DFT results

| crystal | system | theory | remark | relative energy (vs. this slab's lowest-energy structure found) [meV per cation] |
|---|---|---|---|---|
| 6-cation-layer α-Al₂O₃(101̄0) slab (corundum, R3̄c) in vacuum | pristine surface, indexed using lattice parameters 4.8, 4.8 and 13.0 Å | r2SCAN+rVV10 | not checked against measurements; it may have no barrier to the lower form; only metastable | 7 |
| T-phase (P42/nmc) ZrO₂ (110) film with 6 layers of metal ions and vacuum on both sides | hkl in the 3.6 × 3.6 × 5.2 Å cell setting, NH-for-O substitution at 1 per 26 Å² on each face | r2SCAN+rVV10 | not checked against measurements; it may have no barrier to the lower form; only metastable | 120 |